Crystal & Symmetry & Method & Surface energy σ [J/m2] \\
\hline
(113) Sc$_2$RuGa$_8$ surface & P4/mmm & DFT-r2SCAN & 1.14 \\
(10$\bar{1}$) La$_6$As$_5$Se surface & C2/m & DFT-r2SCAN & 0.64 \\